We ran LAK on r²SCAN geometries on an O atom (bonded to 2 Ga and 2 Zn; to 2 Ga and 1 Zn without the defect; 3.88 Å from the defect) at interstitial H (charge -1; as a hydroxyl; nearest metals Zn at 2.4 Å, Zn at 2.4 Å, Zn at 2.4 Å, Ga at 2.6 Å and In at 2.7 Å) in amorphous 1:3:2 indium-gallium-zinc oxide (remark: such values missed their lab check; a learned potential made the glass; metals trap two of the electrons, and in HSE06 such forms are almost never as stable as charge +1; includes a lasting rearrangement of the glass) and found that its electric quadrupole coupling constant C_Q of the O-17 nucleus is -2.46 MHz.
We ran r²SCAN on substitutional fluorine on the nitrogen site next to substitutional beryllium on the gallium site in alpha-GaN (lowest-energy configuration for each charge state) (remark: not checked against measurements) and found that its lowest eigenvalue of the elastic dipole tensor in charge state +1, with the Fermi level at the VBM (positive for lattice expansion) is -6.0 eV, its intermediate principal value of the elastic dipole tensor (positive = expansive) for charge state +1, Fermi level at the VBM is -2.2 eV and its highest principal component of the elastic dipole tensor, P_max (charge state +1, Fermi level at the valence band maximum, positive for expansion of the host) is 3.6 eV.
We ran r²SCAN on the recoil ejection of CuO from the surface of initially bare Cu(111), then modified (added O: 4.6 per nm²) (kick along the outward normal to the group CuO as a whole with ligands that it shared with its neighbours, which has 9 Cu-Cu and 2 O-Cu bonds to the surface and whose Cu lies 1.10 Å below the highest atom, 0.66 nm² cell at 0 K) (remark: this method missed its lab check on differences between elements' cohesive energies) and found that its unrelaxed removal energy of neutral CuO (all atoms fixed) is 6.36 eV.
When Ti migration by the interstitial mechanism in RuSi [Pm-3m] is calculated with r²SCAN, the local magnetic moment on Ti in the most stable configuration is 0 μ_B, the relaxation volume in the lowest-energy state is 27.8 Å³, the d_min(Ti-Ru) in the lowest-energy configuration is 2.60 Å and the d_min(Ti-Si) in the lowest-energy configuration is 2.71 Å.
We ran r²SCAN+rVV10 on GaEt3 adsorbed on bare In0.5Ga0.5As(110) (coverage 0.69 per nm², intact) (remark: this method missed its lab check; the alloy is an ordered stand-in) and found that its adsorption energy E_ads (negative = exothermic) is -1.36 eV.
When atomic oxygen adsorbed on the Ir(211) surface with 1.6 preadsorbed acetylacetonate ligands per nm² (1.82 nm² cell, acac: acetylacetonate) is calculated with rev-vdW-DF2 (remark: this method missed its lab check on clean surfaces; the layer has a lower arrangement that the search missed; the search may have missed a lower arrangement of the layer; the clean surface's cell may differ in width), the shift in adsorption energy vs. the clean surface (positive if weaker) is 0.06 eV.
We ran PBEsol ΔSCF on r²SCAN+rVV10 geometries on a surface Zr atom (bonded to 5 O, and to F of the adsorbate; 1.0 Å below the adsorbate-free surface's top heavy atom) beside the adsorbed product of the step WF5* → WF4* + F* (earlier: WF6 dissociates at its bond to F) on clean m-ZrO2(-111) (0.75 nm⁻² coverage) (remark: its lab check passed, but had no case like this; its calibration, in a metal, may not carry over; the product may have lower forms; less sure for a transition metal in a compound) and found that its Zr 3d5/2 core ionization energy (relative to the vacuum level of the surface with no adsorbate, calibrated using one experimental peak) is 186.87 eV.
When interstitial O in MoN [Pnma] (O takes a site of N and pushes that atom out, under 1 bar each of H2O and H2, if no compound forms) is calculated with r²SCAN+rVV10 on rescaled r²SCAN geometries (remark: not checked against measurements; the defect's cell may have distorted, which slightly raises its energy; the lowest interstitial has a host atom off its site, which may take a high barrier to reach; in the undisturbed crystal it would dissolve less, bind to vacancies much more strongly and perhaps move faster), the base-10 logarithm of the solid solubility of oxygen at 100 °C in atoms per matrix atom is -44.2, the base-10 logarithm of the solid solubility of oxygen at 400 °C in atoms per matrix atom is -25.3 and the base-10 logarithm of the solid solubility of oxygen at 800 °C in atoms per matrix atom is -16.4.